[PBEsol] Mn3FeAl4 (P4/mmm, no. 123), (110) in-plane biaxial strain of +3%: cell volume per atom = 13 Å³ per atom
[LAK] MgPb2Zn2Se5 (I-4m2, no. 119) (remark: doubtful: it includes the strain energy of another functional's geometry): formation energy from the elements = -0.8 eV atom⁻¹
[HSE06] Ba2ZnIn3 (Cm, no. 8) (remark: doubtful: it includes the strain energy of another functional's geometry): formation energy from the elements = -0.5 eV atom⁻¹
[r2SCAN] Sc3Cu3SiGe2 (P-62m, no. 189): cell volume per atom = 16 Å³ per atom
[WC] Pb2OSe (I-42d, no. 122): theoretical lowest direct band-gap energy E_dir = 0.147 eV
[GFN1-xTB (tight binding)] B2NP (P-4m2, no. 115), (110) in-plane biaxial strain of +1.5%: lowest optical-branch frequency at the BZ center (negative for an imaginary mode) = 231.6 cm^-1
[MS0] SrPdZn4 (F-43m, no. 216): formation energy from the elements = -0.3 eV atom⁻¹
[PBEsol] Cd2Be3S2Te3 (R3m, no. 160): formation energy from the elements = -0.4 eV atom⁻¹
[HSE06] LaHfNbO6 (P-31c, no. 163), (0001) in-plane biaxial strain of -0.5%: theoretical band-gap energy = 5.4 eV
[OFR2] Y2HfNbSi2 (P-4m2): electronic DOS in a window of about ±0.2 eV centered on the Fermi energy = 0.804 states/eV per atom
[r²SCAN+rVV10] YInS2 (R-3m, no. 166) (remark: doubtful: it includes the strain energy of another functional's geometry): formation energy from the elements = -1.7 eV atom⁻¹
[MACE-MPA-0 (machine-learned potential)] HfNb3Si2C6 (P3m1, no. 156): lowest optical-branch frequency at the BZ center (negative for an imaginary mode) = 43.83 cm^-1
[MACE-MPA-0+D3(BJ) (machine-learned potential)] Sb2OSe2 (C2/m, no. 12): cell volume per atom = 23 Å³ per atom
[r2SCAN] monoclinic AlNbO4 (C2/m): shortest O–X distance (X in the first shell) = 1.793 angstrom, longest O bond length in the first coordination shell = 2.190 angstrom
[HSE06] Au3BiTe4 (C2/m, no. 12): cell volume per atom = 28 Å³ per atom
[LDA] B2PAs (P-4m2, no. 115), at p = 12 GPa: cell volume per atom = 11 Å³ per atom
[r2SCAN] TiAlO3 (R-3, no. 148), +1% (0001) biaxial strain, out-of-plane dimension fixed: lowest optical-branch frequency at the BZ center (negative for an imaginary mode) = -613.8 cm^-1
[HSE06] GeSi2 (P3m1, no. 156), +1.2% strain applied along the [0001] axis: theoretical lowest direct band-gap energy E_dir = 2.039 eV
[r2SCAN] ScTaAg (P4/nmm, no. 129): cell volume per atom = 19 Å³ per atom
[HSE12s] Cu2TiAs2 (P-3m1, no. 164): cell volume per atom = 16 Å³ per atom
[PET-OMat-S (machine-learned potential)] NaSbS2 (Pm, no. 6): arithmetic mean of the Voigt and Reuss shear moduli = 14.91 GPa, VRH Young's modulus = 36.51 GPa, ν_VRH = 0.224, longitudinal sound speed in the polycrystalline material = 3.472 km/s, shear sound speed (polycrystalline) = 2.071 km/s, Debye temperature from elastic constants = 233.6 K
[HSE06] MgPt6Al (P4/mmm, no. 123): formation energy from the elements = -0.8 eV atom⁻¹
[HSE06] In4GaAs4P (Imm2, no. 44): formation energy from the elements = -0.4 eV atom⁻¹
[PBEsol+SOC] CrCo2Ni2 (C2/m, no. 12) (remark: doubtful): electronic DOS in a window of about ±0.4 eV centered on the Fermi energy = 1.362 states/eV per atom, maximum spin magnetic moment on a single atom = 1.377 μ_B, maximum magnitude of the site-projected orbital moment = 0.070 μ_B
[r2SCAN] K2PbZrTe4 (P2/m, no. 10): theoretical band-gap energy = 0.5 eV
[GAM] CoCuPd8 (Cmmm, no. 65), at p = 9 GPa: magnetic moment per atom = 0.4 Bohr magnetons per atom
[PBEsol] NbZrAg (I4mm, no. 107): C44 = 53.86 GPa, polarization-averaged intraband plasma energy = 4.774 eV, intraband plasma frequency ω_p (E ∥ ab) = 4.674 eV, ħω_p,c = 4.970 eV, ρ × λ (directional average) = 12.07 10⁻¹⁶ Ω m², bulk resistivity × MFP, basal plane = 11.68 10⁻¹⁶ Ω m²
[PET-MAD-S 1.6 (machine-learned potential)] BaAgBiTe3 (P21/m, no. 11): lowest optical-branch frequency at the BZ center (negative for an imaginary mode) = 29.26 cm^-1, isotropic average of the lattice thermal conductivity tensor at 300 K = 0.675 W/(m·K), average κ_L at 300 K (isotopically pure) = 0.676 W/(m·K)
[HISS] Lu3ScB8 (P6/mmm, no. 191) (remark: doubtful): highest zone-center phonon frequency of the computed cell = 806.8 cm^-1
[optB88-vdW] HgTe (P3221), +2% biaxial strain in the (11-20) plane, other dimensions held: theoretical band-gap energy = 0.5 eV [measured: unstrained HgTe (zincblende, F-43m): band gap 0.0 eV (298 K, zero-gap, direct)]
[r2SCAN] LaScO3 (P-6m2, no. 187): lowest optical-branch frequency at the BZ center (negative for an imaginary mode) = 102.1 cm^-1, isotropic average of the lattice thermal conductivity tensor at 300 K = 10.86 W/(m·K), κ_ph(300 K) perpendicular to the c axis = 9.651 W/(m·K), lattice thermal conductivity κ_L along c at 300 K = 13.27 W/(m·K), average κ_L at 300 K (isotopically pure) = 10.86 W/(m·K)
[PBEsol] InPO4 (I41/amd, no. 141): lowest optical-branch frequency at the BZ center (negative for an imaginary mode) = 100.2 cm^-1, relative permittivity ε_r (electronic contribution, averaged over directions) = 3.475, average linear thermal expansion coefficient at 300 K = 6.376 ×10⁻⁶ K⁻¹, linear thermal expansion coefficient perpendicular to the c axis at 300 K = 8.113 ×10⁻⁶ K⁻¹, α_c at 300 K = 2.902 ×10⁻⁶ K⁻¹, Grüneisen constant γ at 300 K = 1.040